DFT results

At the HSEsol level, a two-dimensional crystal of Si₄Ge₂As₃P₃ (remark: doubtful: it includes the strain energy of another functional's geometry) shows a ΔE_mix vs. isostructural 2D Ge₂AsP and 2D Si₂AsP of 8.587 meV/atom.